Calculations on BaCdAsF (P4/nmm) with r²SCAN yield a Ba 5p electron count per atom (filled states) of 6.0, a barium 5p band centre (filled states only, valence band top at zero) of -13.17 eV, a Cd 4d electron count per atom (filled states) of 10, a cadmium 4d band centre (filled states only, valence band top at zero) of -8.77 eV, an As 4s electron count per atom (filled states) of 1.8 and an arsenic 4s band centre (filled states only, valence band top at zero) of -10.22 eV.

With r2SCAN+rVV10, we obtain for Ra₂NH (P3̄m1) a shear modulus G of 18.5 GPa, an elastic modulus (E) of 46.5 GPa, a Poisson's ratio ν of 0.26, a mass density of 7.86 g/cm^3, a hydrostatic bulk modulus of 31.2 GPa and a universal anisotropic index of 0.65.

Calculations on Sn₃SbTe₄ (I4/mmm) with r2SCAN+rVV10 yield an elastic constant C11 of 112 GPa, an elastic constant C12 of 16.3 GPa, an elastic constant C13 of 12.8 GPa, an elastic constant C33 of 123 GPa, an elastic constant C44 of 4.7 GPa and an elastic constant C66 of 5.3 GPa.

Calculations on the cesium lead chloride Cs₃Pb₂Cl₉ (P3̄m1) with r2SCAN+rVV10 yield a mean atomic volume of 32 A^3/atom.

With r²SCAN, we obtain for the actinium silver plutonium oxide Ac₂AgPuO₈ (P1̄) an absolute value of the spin moment μS at the Pu site (SOC included) of 0.93 μ_B and a total ms (with SOC) of 0.94 μB per formula unit.

With r²SCAN, we obtain for GdCo3P2 (Pmmn) an electronic density of states at the Fermi level N(EF) of 0.49 per eV per atom.

Calculations on the silver tungsten oxide AgWO₄ (P2/c) with r²SCAN yield a Vzz(Ag) of 12.9 ×10²¹ V/m², a ηQ(Ag) of 0.15, a Vzz(W) of 18.5 ×10²¹ V/m² and a ηQ(W) of 0.74.

Calculations on intermetallic Ag₃Ga₁₁ (Cm) with r²SCAN yield an average atomic basin volume of silver from Bader analysis of 20.3 Å^3 and an average atomic basin volume of gallium from Bader analysis of 18.7 Å^3.

Calculations on intermetallic CaRhPt (Imma) with r²SCAN yield an ε2^inter(0.5 eV) of 48, an ε2^inter(0.75 eV) of 63, an ε2^inter(1 eV) of 51, an ε2^inter(1.25 eV) of 44, an ε2^inter(1.5 eV) of 37 and an ε2^inter(2 eV) of 19.

Calculations on the francium selenide Fr₂Se₃ (Cmc2₁) with r2SCAN+rVV10 yield a computed bandgap of 1.0 eV.

Calculations on the bismuth copper fluoride BiCuF₅ (C2/c) with r²SCAN yield an electron effective mass of 4.60 m_0.

Calculations on the lanthanum iron silicide La₂Fe₅Si₄ (Fmmm) with r²SCAN yield a computed bandgap of 0.0 eV.

With r2SCAN+rVV10, we obtain for La₄P₃Cl (Cmmm) a computed bandgap of 0.0 eV.

With r²SCAN, we obtain for CuAl5S8 (F-43m) a Vzz(Cu) of 0.00 ×10²¹ V/m².

With r2SCAN+rVV10, we obtain for HgCdSe2 (Cm) a shear modulus G of 13.0 GPa, an elastic modulus (E) of 36.0 GPa, a Poisson's ratio ν of 0.39, a mass density of 6.81 g/cm^3, a hydrostatic bulk modulus of 53.3 GPa and a universal anisotropic index of 0.31.

Calculations on the cesium zirconium tungsten oxide Cs₂ZrW₃O₁₂ (C2) with r²SCAN yield a bulk elastic modulus of 92 GPa.